Computed values

| Formula | Case | Method | Remark | Isotropic ¹⁷O hyperfine coupling [MHz] | Principal ¹⁷O hyperfine value (smallest in size) [MHz] | Principal ¹⁷O hyperfine value (middle in size) [MHz] | Principal ¹⁷O hyperfine value (largest in size) [MHz] |
|---|---|---|---|---|---|---|---|
| amorphous InGaZnO4 | O atom (neighbours Ga at 1.88 Å (which has 4 O), Ga at 1.90 Å (4 O), In at 2.12 Å (5 O); 2.72 Å from the defect) at an O vacancy (charge +1; the missing O was bonded to 2 In and 2 Ga; nearest metals In at 2.0 Å, Ga at 2.1 Å, Ga at 2.3 Å, In at 2.6 Å and Zn at 2.9 Å) | DFT (r2SCAN) | not checked against measurements; a learned potential made the glass; it may ionize in a larger cell; this form is never the stable one in HSE06 | -127 | -114 | -114 | -153 |